Calculated properties

1. Li5Mg (Amm2): r2SCAN+rVV10 ΔHf -0.01 eV per atom
2. Mg5NbRh6 intermetallic (Cmmm, No. 65), (010)-oriented surface: DFT (r2SCAN) WF 4.02 eV
3. NiRhGa intermetallic (P-3m1, No. 164): DFT (r2SCAN) largest atomic magnetic moment 0.70 Bohr magnetons, μ_0M_s 0.00 T, spin polarization ratio at the Fermi energy (absolute value) 0.00 %, magnetic energy difference ΔE = E_other − EFM (lowest-energy other order) -19 meV per magnetic atom
4. cadmium beryllium telluride (CdBe4Te5) (I-4, No. 82): DFT (r2SCAN) ΔHf -0.46 eV per atom
5. GeNb16V15O80 (Cm): DFT (r2SCAN) (remark: the magnetic order is undecided) net magnetic moment μ 0.01 μB per atom
6. BaSr2Y2Cu2PtO10 (Cm, No. 8): r2SCAN+rVV10 mean atomic volume 13.6 Å^3/atom
7. potassium metaarsenate (KAsO3) (P-1, No. 2): DFT (r2SCAN) mass density 3.06 g/cm³, E_hull (compound itself excluded from the hull) -18 meV/atom, atomization energy per atom 4.08 eV per atom
8. LaAu4Zn2 intermetallic (I4/mmm, No. 139): DFT (r2SCAN) incompressibility 112 GPa
9. manganese oxide (Mn5O8) (C2/m, No. 12): r2SCAN+U, for its lowest face surface energy 0.87 J m⁻², ionisation energy (IE) for this crystal face 4.75 eV
10. lithium nickel tin oxide (Li2NiSnO4) (P2/m, No. 10): r2SCAN+U mass density 5.43 g/cm³, E_hull (compound itself excluded from the hull) 20 meV/atom
11. Ta3Se4 (P63/m), (21-30) surface: r2SCAN+rVV10 surface energy γ 0.99 J m⁻²
12. La4WSi5O18 (P1, No. 1): DFT (r2SCAN) net magnetic moment μ 0.00 μB per atom